Simulation summary

SnThCl6 (P-31c) by r2SCAN+rVV10 -> Th–Cl nearest-neighbor distance 2.69 angstrom, Sn–Cl nearest-neighbor distance 2.82 angstrom
TiCoKS3 (P21/m) by r2SCAN meta-GGA -> Co–S nearest-neighbor distance 2.23 angstrom, Ti–S nearest-neighbor distance 2.42 angstrom, K–S nearest-neighbor distance 3.12 angstrom